DFT results

Formula  Symmetry  Case  Functional  Result
(101) Tl$_2$MnCl$_2$Br$_4$ surface  I4/mmm, No. 139  slab thickness = 22.8 Å  HISS  computed bandgap 1.26 eV
rhodium bromide (RhBr$_3$)  -  freestanding sheet  HSE06  CBM depth below vacuum 4.22 eV